Crystal & Space group & System & experiment & Method & Remark & Result \\
\hline
CoRu4 & R-3m & - & - & GGA-PBEsol & - & a 2.640 Å; lattice constant c 31.95 Å; density ρ 11.96 g/cm3; mean nearest-neighbor separation 2.593 Å; shortest interatomic distance d_min 2.561 Å \\
Ti3VTe8 & R-3m & sheet, 2 layers & - & HSE06+D3(BJ) & - & electronic DOS in a window of about ±0.2 eV centered on the Fermi energy 0.180 states/eV per atom \\
artroeite (AlF3H2O2Pb) & - & neutral interstitial F (F_i), 36-atom supercell, referenced to the pure elements & - & LDA & doubtful: it includes the strain energy of another functional's geometry & energy of formation -0.43 eV \\
MgTe & P42/mnm & neutral Cu interstitial (Cu_i), 32-atom supercell & undoped MgTe (phase not stated): band gap = 3.5 eV (approximate value) & r²SCAN & - & calculated maximum bandgap in the neighbourhood of the Fermi energy 1.955 eV; calculated E_LUMO − E_HOMO 0.000 eV \\
Zn3In & - & (001) film, about 8 Å thick & - & LDA & - & electronic DOS in a window of about ±0.2 eV centered on the Fermi energy 0.330 states/eV per atom \\
Fe5Si3 & P63/mcm & Ni substituting for Si, 1 in 12 & - & HSEsol & - & electronic DOS in a window of about ±0.4 eV centered on the Fermi energy 0.255 states/eV per atom; spin polarization P close to the Fermi level -33.18 %; total spin moment per cell 47.78 μB; maximum local spin moment 3.121 μB \\
(110)-oriented Al5CoCuPt surface & P4mm & 8.0 Å thin film & - & r2SCAN+rVV10 & - & net spin moment 0.10 Bohr magnetons per atom \\
HfNbCSn & P-3m1 & neutral Hf vacancy, 32-atom cell, from the pure elements & - & GGA-PBEsol & doubtful & energy of formation 4.26 eV \\
RhRu2Ta & P4/mmm & neutral Ta antisite on the Rh site (Ta_Rh), 32-atom supercell & - & HSE & - & electronic DOS in a window of about ±0.4 eV centered on the Fermi energy 0.694 states/eV per atom \\
S3Ti & P21/m & Ir replacing Ti (Ir_Ti), substitution level 1/8 & - & HSE06+D3(BJ) & - & energy of substitution 5.24 eV \\
Fe9PtNi2 & P4/mmm & - & - & GGA-PBEsol & - & a 3.893 Å; lattice constant c 9.160 Å \\
Mo5TiV6 & - & (010) slab, t_film ≈ 13 Å, surface ∥ parent {110}_cubic, outermost V → Ta & - & r²SCAN & - & electronic DOS in a window of about ±0.2 eV centered on the Fermi energy 1.013 states/eV per atom \\
Ag5Al7Y & C2 & neutral Ag vacancy (V_Ag) (next to 4 Ag and 6 Al), 26-atom supercell, referenced to the pure elements & - & MACE-MPA-0 (machine-learned potential) & - & energy of formation 0.69 eV \\
(10-10)-oriented GeMg2 surface & P-62m & 12.3 Å thin film & bulk GeMg2 (Fm-3m): band gap = 0.57 eV & HSE & - & calculated band gap 0.00 eV \\
Ca3La5Se8 & R-3m & neutral Ca antisite on the Se site (Ca_Se) (next to 3 Ca and 3 La), 32-atom supercell, referenced to the pure elements & - & PBEsol+D3(BJ) & doubtful: it includes the strain energy of another functional's geometry & energy of formation 6.24 eV \\
As3Ga2In2Sb & Pmm2 & neutral Ga vacancy (V_Ga) (next to 4 As), 32-atom supercell & - & r²SCAN & - & mean outward relaxation of the nearest neighbours around the defect -0.162 Å; maximum atomic displacement in the host lattice 0.193 Å \\
As2K2OSc2 & I4/mmm & neutral O vacancy (V_O), 35-atom supercell & - & GGA-PBEsol & - & electronic DOS in a window of about ±0.4 eV centered on the Fermi energy 0.199 states/eV per atom \\
Ge6HfSi2TiW2 & C2 & - & - & r²SCAN & - & density ρ 9.677 g/cm3; mean nearest-neighbor separation 2.562 Å; a 8.675 Å; lattice parameter b 8.777 Å; lattice constant c 4.895 Å; β (conventional cell) 90.02 deg \\
Ag2SnSSe2 & Cmc21 & (010) surface, 7.2 Å film & - & LDA & - & electron affinity (EA) 4.90 eV \\
Ag4Ge2HgS7 & Cc & Zn replacing Ag (Zn_Ag) (site 4 of 4), substitution level 1/8 & - & HSE & - & calculated maximum bandgap in the neighbourhood of the Fermi energy 1.212 eV; calculated E_LUMO − E_HOMO 0.000 eV \\
Cu2TeY2 & P-6m2 & Fe replacing Cu (Fe_Cu) (site 2 of 2), substitution level 1/12 & - & GGA-PBEsol & - & energy of substitution 0.87 eV \\
AuCu4Sn3 & Pmm2 & Pt substituting for Au, 1 in 4 & - & SOGGA & doubtful: it includes the strain energy of another functional's geometry & energy of substitution 0.25 eV \\
Al6Cu4NiRu & P4mm & neutral Al vacancy (V_Al) (site 6 of 6), 48-atom supercell & - & OFR2 & - & electronic DOS in a window of about ±0.4 eV centered on the Fermi energy 0.302 states/eV per atom \\
(100)-oriented Ir2LaZr2 surface & I4/mmm & 4.5 Å thin film & - & r2SCAN+SOC & doubtful: it includes the strain energy of another functional's geometry & surface energy 1.50 J/m2 \\
As2AuCuK4 & C2/m & Sr replacing K (Sr_K), substitution level 1/16 & - & r²SCAN & - & a 7.654 Å; lattice parameter b 9.929 Å; lattice constant c 5.942 Å; average distance from the dopant site to its 15 nearest neighbors 3.663 Å; relative change in mean atomic volume -0.761 % \\
CdCu2MgO4 & Cmmm & - & - & HSE & doubtful: a missing or small moment may come from starting with too little spin, or none & calculated band gap 0.00 eV \\
NiAs-type PtSn & - & Cu replacing Sn (Cu_Sn), substitution level 1/16 & - & GGA-PBEsol & - & energy of substitution 1.59 eV \\
BaBiCdPSr & Cmc21 & - & - & r²SCAN & - & average volume per atom 32.9 Å³/atom \\
(001)-oriented CrW2 surface & Cmcm & 8.7 Å thin film & - & r²SCAN & - & surface energy 3.44 J/m2 \\
TiSi & Cmmm & (100) surface, 12.6 Å film & - & r2SCAN+rVV10 & doubtful & electronic DOS in a window of about ±0.2 eV centered on the Fermi energy 0.554 states/eV per atom \\
(110)-oriented Ba2O8Sn3 surface & C2/m & 11.4 Å thin film & - & GGA-PBEsol & - & E_vac − E_VBM 4.99 eV \\
Li2FeAlO4 & Pmn21 & S substituting for O (site 2 of 3), 1 in 16 & - & GGA-PBEsol & - & total spin moment per cell 20 μB; maximum local spin moment 3.911 μB \\